Computed values

Q: What does DFT-PBEsol give for the In2MnZr2Se6(010) surface (C2/m, no. 12) (11.3-Å-thick slab)?
A: The electron affinity (EA) is 4.69 eV.